Computed values

reaction Ti(CH3CH(CH3)O)3(NH2)* → Ti(CH3CH(CH3)O)3* + NH2* on N/Ti-terminated TiN(100) by harmonic transition-state theory on rev-vdW-DF2 (remark: this method missed its lab check on barriers) → base-10 logarithm of the forward reaction rate constant in s⁻¹ at 200 °C -3.5, base-10 logarithm of the forward reaction rate constant in s⁻¹ at 300 °C -0.4, base-10 logarithm of the forward reaction rate constant in s⁻¹ at 400 °C 1.8, 300 °C reverse rate constant per site at unit coverages, log10(k/s⁻¹) 10.4
elementary step CCN* → CN* + C* on the Ni termination of δ-Ni2Si(100) in the b < a < c cell setting by harmonic transition-state theory on optB88-vdW//rev-vdW-DF2 (remark: the same calculation in rev-vdW-DF2 missed its lab check on barriers) → base-10 logarithm of the forward reaction rate constant in s⁻¹ at 200 °C 1.8, base-10 logarithm of the forward reaction rate constant in s⁻¹ at 300 °C 3.8, base-10 logarithm of the forward reaction rate constant in s⁻¹ at 400 °C 5.2, 300 °C reverse rate constant per site at unit coverages, log10(k/s⁻¹) 2.2
elementary step CHCHCHC* + O* → CCHCHC* + OH* on Rh(111) by harmonic transition-state theory on r2SCAN+rVV10//rev-vdW-DF2 (remark: the same calculation in rev-vdW-DF2 missed its lab check on barriers; the slab's lower magnetic state isn't used) → log10(kf/s⁻¹) at 200 °C, per site at unit coverages -0.7, log10(kf/s⁻¹) at 300 °C, per site at unit coverages 1.8, log10(kf/s⁻¹) at 400 °C, per site at unit coverages 3.5, 300 °C reverse rate constant per site at unit coverages, log10(k/s⁻¹) 1.2
reaction Ru(EtCp)2* → Ru(EtCp)* + (EtCp)* on Ru(0001) precovered with 7.5 NH per nm², 1.59 nm² cell by harmonic transition-state theory on rev-vdW-DF2 (remark: this method missed its lab check on clean surfaces' barriers; a lower path, on which other bonds change too, may exist; the path may rise further; only an estimate, as no saddle converged; may be too fast, as any rise to the separated fragments isn't counted) → base-10 logarithm of the forward reaction rate constant in s⁻¹ at 200 °C -8.3, base-10 logarithm of the forward reaction rate constant in s⁻¹ at 300 °C -4.5, base-10 logarithm of the forward reaction rate constant in s⁻¹ at 400 °C -1.7, base-10 logarithm of the reaction probability per incident gas molecule at 300 °C, if not blocked by the layer -13.4
dissociation of adsorbed SiH4 into adsorbed SiH3 and H on Cl-precovered Mo(110) (5.3 Cl atoms per nm²), 1.12 nm² cell by harmonic transition-state theory on r2SCAN+rVV10//rev-vdW-DF2 (remark: the same calculation in rev-vdW-DF2 missed its lab check on clean surfaces' barriers; the layer rearranges into a higher form than its reference, and a lower one may exist; it may split as it lands) → base-10 logarithm of the forward reaction rate constant in s⁻¹ at 200 °C 12.9, base-10 logarithm of the forward reaction rate constant in s⁻¹ at 300 °C 13.0, base-10 logarithm of the forward reaction rate constant in s⁻¹ at 400 °C 13.0
the reaction SiF2* → SiF* + F* on Ir(111) by harmonic transition-state theory on rev-vdW-DF2 (remark: this method missed its lab check on barriers) → base-10 logarithm of the forward reaction rate constant in s⁻¹ at 200 °C -0.9, base-10 logarithm of the forward reaction rate constant in s⁻¹ at 300 °C 1.5, base-10 logarithm of the forward reaction rate constant in s⁻¹ at 400 °C 3.1, 300 °C reverse rate constant per site at unit coverages, log10(k/s⁻¹) 11.8, base-10 logarithm of the reactive sticking coefficient at 300 °C 0.0
Al(CH3)2ClF_ads → Al(CH3)2Cl_ads + F_ads on aluminum-terminated Al3Ti(110) by harmonic transition-state theory on optB88-vdW//rev-vdW-DF2 (remark: the same calculation in rev-vdW-DF2 missed its lab check on barriers) → base-10 logarithm of the forward reaction rate constant in s⁻¹ at 200 °C 1.6, base-10 logarithm of the forward reaction rate constant in s⁻¹ at 300 °C 3.7, base-10 logarithm of the forward reaction rate constant in s⁻¹ at 400 °C 5.1
the reaction CH3CH* → CH3* + CH* on Si-terminated tetragonal MoSi2(112) by harmonic transition-state theory on rev-vdW-DF2 (remark: this method missed its lab check on barriers) → base-10 logarithm of the forward reaction rate constant in s⁻¹ at 200 °C -5.3, base-10 logarithm of the forward reaction rate constant in s⁻¹ at 300 °C -2.0, base-10 logarithm of the forward reaction rate constant in s⁻¹ at 400 °C 0.3
the reaction SiH2CH3* → SiHCH3* + H* on Si-terminated Mo3Si(110) by harmonic transition-state theory on optB88-vdW//rev-vdW-DF2 (remark: the same calculation in rev-vdW-DF2 missed its lab check on barriers) → base-10 logarithm of the forward reaction rate constant in s⁻¹ at 200 °C 11.5, base-10 logarithm of the forward reaction rate constant in s⁻¹ at 300 °C 11.8, base-10 logarithm of the forward reaction rate constant in s⁻¹ at 400 °C 12.0